| crystal | space group | case | method | strain perpendicular to the (0001) plane [%] |
|---|---|---|---|---|
| WMo<sub>3</sub>S<sub>7</sub>Se | P3m1, trigonal | +1% biaxial strain in the (0001) plane | PBE+D3(BJ) | -0.340 |